Calculated properties

The cobalt interstitial (Coᵢ) in monoclinic hafnium oxide (space group P2₁/c) (charge 0, spin 1/2, about C1 symmetry, nucleus: Hf with 7 O at 2.04 to 2.25 Å, 4.88 Å from the atom with the most spin) was studied in PBEsol on HSE06 geometries (remark: hardly checked against measurements for such a metal; the orbital term is left out, and may be large; the isotropic part lacks core polarization), where its isotropic hyperfine coupling constant of ¹⁷⁷Hf equals -5.07 MHz and its b(¹⁷⁷Hf) in A∥ = a + 2b equals -0.18 MHz.